[GGA-PBEsol] BaMn₂As₂O (P4/mmm), parallel spins: net magnetization = 1.07 μB per atom